crystal & system & theory & remark & solute contribution to the specific grain boundary resistance [fΩ m²] & areal resistance [fΩ m²] & mean probability of electron backscattering into the (-2 -13 5) grain for incidence from that grain [%] & mean probability of electron backscattering into the (-3 -3 2) grain for incidence from that grain [%] & area-normalised Landauer conductance, G/A [×10¹⁵ S/m²] \\
\hline
O_i at the bcc Mo Σ33 (-2 -13 5)/(-3 -3 2) asymmetric boundary (33.6°) & ML-potential energy ranking 57 of 90 (1 = lowest energy), solute loading 0.72 atoms per nm² & PBEsol + Landauer transport & the same calculation in r2SCAN missed its lab check on pure metals' clean boundaries & 0.058 & 0.871 & 52.6 & 51.8 & 0.5994 \\